Calculated properties

Task: estimate the DFT-r2SCAN result for P substituting for S complexed with Cl substituting for S in 2H-molybdenum(IV) sulfide (2H polytype, at the measured lattice, charge 0, atom: Mo with 4 S at 2.39 to 2.40 Å, 1 P at 2.43 Å and 1 Cl at 2.46 Å, 2.4 Å from the defect).
Answer: ground-state Bader charge of Mo 1.15 e and change in Mo Bader charge relative to the perfect crystal -0.09 e

Q: What does r²SCAN on r²SCAN+rVV10 geometries give for a Zr atom (bonded to 4 N, and to O of the surface) of intact adsorbed Zr(NMe2)4 on pristine MgO(100) (adsorbed at a surface density of 0.71 × 10¹⁴ per cm²)?
A: The ground-state Bader charge of Zr is 2.38 e, the Bader charge of Zr with the core hole (hole charge included) is 2.28 e and the Bader electrons gained by the adsorbate upon core-hole creation (overestimates the charge transfer) is 0.21.

Task: estimate the DFT-HSE06 result for vanadium substituting for Zr in m-zirconium oxide (charge -1, spin 1, about C1 symmetry, nucleus: O with 3 Zr at 2.13 to 2.26 Å and 1 V at 2.19 Å, 2.19 Å from the atom with the most spin).
Answer: ¹⁷O hyperfine coupling (Axx + Ayy + Azz)/3 1.99 MHz, anisotropic ¹⁷O hyperfine coupling constant b (A∥ = a + 2b) 0.95 MHz, e²qQ/h for ¹⁷O -1.00 MHz, ηQ 0.72, Voronoi atomic spin population ρ 0.013 electrons and s-orbital spin population in the atom's PAW sphere -0.001 electrons

Task: estimate the RPBE//rev-vdW-DF2 result for (CH₃)₂NNH₂ adsorbate on Ru(0001) predosed with 1.3 hfac per square nanometre (1.59 nm² cell, hfac: hexafluoroacetylacetonate) (remark: the same calculation in rev-vdW-DF2 missed its lab check on clean surfaces; the clean surface's cell may differ in width).
Answer: change in adsorption energy relative to the clean surface (positive = weaker binding) -0.45 eV